Simulation summary

Mn2Fe3Al3 [Immm] | PBEsol | Debye temperature from elastic constants: 672.6 K
(001)-oriented Pd3AgZn surface [C2/m], t_film = 21.1 Å | r2SCAN+SOC | D(E) averaged from about 0.2 eV below to about 0.2 eV above E_F: 0.367 states/eV per atom